Compound & Symmetry & Method & Result \\
\hline
RhPd$_{8}$ & I4/mmm, #139 & r²SCAN & μ_0M_s 0.41 T; spin polarization P at the Fermi energy -76 % \\
ZrMnPt$_{2}$ & I$\bar{4}$m2, #119 & r²SCAN & μ_0M_s 0.68 T; spin polarization P at the Fermi energy -34 % \\
Y2Nb4Al3C3 & C2/c & r²SCAN & μ_0M_s 0.042 T; spin polarization P at the Fermi energy 10 % \\
Y$_{4}$Ir$_{3}$Au & P4/mmm, #123 & r²SCAN & μ_0M_s 0.040 T; spin polarization P at the Fermi energy -10 % \\
Ni$_{5}$PtSe$_{8}$ & F$\bar{4}$3m, #216 & r²SCAN & μ_0M_s 0.034 T; spin polarization P at the Fermi energy 28 % \\
Ce$_{4}$Si$_{3}$S$_{12}$ & R3c, #161 & r²SCAN & μ_0M_s 0.11 T \\
Mn$_{3}$Cr$_{5}$O$_{16}$ & Cm, #8 & r²SCAN+U & μ_0M_s 0.90 T; spin polarization P at the Fermi energy 100 % \\
Fe$_{6}$Ga$_{2}$Al & C2/m, #12 & r²SCAN & μ_0M_s 1.57 T; spin polarization P at the Fermi energy -12 % \\
Eu$_{2}$MnSbO$_{7}$ & Imma, #74 & r²SCAN+U & μ_0M_s 1.35 T; spin polarization P at the Fermi energy 100 % \\
CrMn$_{2}$Zn & P4/mmm, #123 & r²SCAN & μ_0M_s 0.88 T; spin polarization P at the Fermi energy -15 % \\
In1 Mn1 Na2 Se4 & P2/m, No. 10 & r²SCAN & μ_0M_s 0.26 T; spin polarization P at the Fermi energy 100 % \\
Ag$_{2}$NiF$_{5}$ & Pbam, #55 & r²SCAN+U & μ_0M_s 0.36 T; spin polarization P at the Fermi energy -100 % \\
Y$_{3}$MgCo$_{2}$ & P4/mmm, #123 & r²SCAN & μ_0M_s 0.11 T; spin polarization P at the Fermi energy 39 % \\
Fe4PdPt3 & Pmmm & r²SCAN & μ_0M_s 1.50 T; spin polarization P at the Fermi energy -58 % \\
Rh$_{4}$Pt$_{5}$ & I4/mmm, #139 & r²SCAN & μ_0M_s 0.43 T; spin polarization P at the Fermi energy 28 % \\
MnCu$_{4}$Al & Cmmm, #65 & r²SCAN & μ_0M_s 0.60 T; spin polarization P at the Fermi energy 13 % \\
Rb$_{2}$U$_{3}$PuO$_{12}$ & R$\bar{3}$m, #166 & r²SCAN+U & μ_0M_s 0.13 T \\
Sc12InAl3 & P4/mmm & r²SCAN & μ_0M_s 0.23 T; spin polarization P at the Fermi energy 60 % \\
ScTiGe & P$\bar{6}$2m, #189 & r²SCAN & μ_0M_s 0.051 T; spin polarization P at the Fermi energy -12 % \\
C$_{12}$H$_{16}$Br$_{2}$N$_{4}$NiO$_{4}$ & P2$_{1}$/c, #14 & r²SCAN+rVV10 & μ_0M_s 0.058 T \\
ordered K$_{1.5}$Na$_{0.5}$PuO$_{3}$ & C2/m, #12 & r²SCAN & μ_0M_s 0.47 T \\
Y$_{3}$Ni$_{8}$Pt & R3m, #160 & r²SCAN & μ_0M_s 0.11 T; spin polarization P at the Fermi energy -36 % \\
LaNi$_{3}$Si & P4mm, #99 & r²SCAN & μ_0M_s 0.081 T; spin polarization P at the Fermi energy -8 % \\
K$_{2}$NaMnCl$_{6}$ & I4/m, #87 & r²SCAN+U+rVV10 & μ_0M_s 0.19 T \\
MoNi4Pt3 & Immm & r²SCAN & μ_0M_s 0.35 T; spin polarization P at the Fermi energy -44 % \\
CrNi$_{5}$Rh$_{6}$ & Cmmm, #65 & r²SCAN & μ_0M_s 0.48 T; spin polarization P at the Fermi energy -57 % \\
Eu1 H4 N12 P6 & Fmm2, No. 42 & r²SCAN & μ_0M_s 0.33 T \\
NaUICl$_{4}$ & C2/m, #12 & r²SCAN+U & μ_0M_s 0.087 T \\
CaSc$_{2}$Co$_{9}$ & R$\bar{3}$m, #166 & r²SCAN & μ_0M_s 0.93 T; spin polarization P at the Fermi energy -58 % \\
Cr3S4-type FeTi$_{2}$S$_{4}$ & C2/m, #12 & r²SCAN & μ_0M_s 0.21 T; spin polarization P at the Fermi energy -65 % \\
FeCo2Ge2 & Pmma & r²SCAN & μ_0M_s 0.66 T; spin polarization P at the Fermi energy -46 % \\
KBeVTe$_{3}$ & P2$_{1}$/m, #11 & r²SCAN+rVV10 & μ_0M_s 0.14 T \\